Simulation summary

Crystal  Space group  Method  Result
orthorhombic ordered NaBr0.8Cl0.2  Immm  r2SCAN+rVV10  average Bader volume of Na 9.4 Å^3; average Bader volume of Br 41.2 Å^3; average Bader volume of Cl 36.5 Å^3
tetragonal AlAu2Sc2  P4/mbm  r²SCAN  average Bader volume of Sc 10.9 Å^3; average Bader volume of Au 28.2 Å^3; average Bader volume of Al 18.6 Å^3
orthorhombic PdNiB  Fdd2  r²SCAN  average Bader volume of Ni 10.3 Å^3; average Bader volume of Pd 14.7 Å^3; average Bader volume of B 7.4 Å^3
monoclinic CuPd3Te  P21/m  r²SCAN  average Bader volume of Pd 16.3 Å^3; average Bader volume of Cu 11.6 Å^3; average Bader volume of Te 19.0 Å^3
triclinic Ca3Sr2Ba2  P-1  r²SCAN  average Bader volume of Ba 50.4 Å^3; average Bader volume of Sr 46.8 Å^3; average Bader volume of Ca 57.8 Å^3
monoclinic Bi4Zn2Ba3  C2/m  r2SCAN+rVV10  average Bader volume of Ba 30.0 Å^3; average Bader volume of Zn 20.7 Å^3; average Bader volume of Bi 43.2 Å^3
orthorhombic CaSr3Sb2S  Immm  r2SCAN+rVV10  average Bader volume of Sr 22.3 Å^3; average Bader volume of Ca 15.0 Å^3; average Bader volume of Sb 65.2 Å^3; average Bader volume of S 29.4 Å^3
CuZn2F8  C2/m  r²SCAN  average Bader volume of Cu 6.7 Å^3; average Bader volume of Zn 8.2 Å^3; average Bader volume of F 12.5 Å^3
monoclinic MnNiRbS3  P21/m  r²SCAN  average Bader volume of Rb 26.7 Å^3; average Bader volume of Ni 11.6 Å^3; average Bader volume of Mn 10.6 Å^3; average Bader volume of S 27.7 Å^3
monoclinic BaIn2P4O14  C2/c  r²SCAN  average Bader volume of Ba 24.9 Å^3; average Bader volume of In 11.3 Å^3; average Bader volume of P 2.8 Å^3; average Bader volume of O 15.9 Å^3
cubic AlAu2Zr3  Fd-3m  r²SCAN  average Bader volume of Zr 18.6 Å^3; average Bader volume of Au 26.4 Å^3; average Bader volume of Al 9.0 Å^3
Zn2InSbO6  R3  r²SCAN  average Bader volume of Zn 9.4 Å^3; average Bader volume of In 11.5 Å^3; average Bader volume of Sb 9.1 Å^3; average Bader volume of O 12.3 Å^3
tetragonal Ir3Rh12Cr  P4/mmm  r²SCAN  average Bader volume of Cr 9.7 Å^3; average Bader volume of Rh 13.7 Å^3; average Bader volume of Ir 15.3 Å^3
triclinic Rb2(C6HO4Cl2)2(C6H2O4Cl2)·6H2O  P-1  r2SCAN+rVV10  average Bader volume of Rb 27.1 Å^3; average Bader volume of H 1.6 Å^3; average Bader volume of C 7.1 Å^3; average Bader volume of O 16.7 Å^3; average Bader volume of Cl 26.7 Å^3
monoclinic Ag3AsF6Cl2  C2/m  r²SCAN  average Bader volume of Ag 21.6 Å^3; average Bader volume of As 5.0 Å^3; average Bader volume of Cl 27.3 Å^3; average Bader volume of F 13.8 Å^3
monoclinic HfCeSr4O8  P2/m  r²SCAN  average Bader volume of Sr 16.7 Å^3; average Bader volume of Ce 15.7 Å^3; average Bader volume of Hf 10.7 Å^3; average Bader volume of O 15.6 Å^3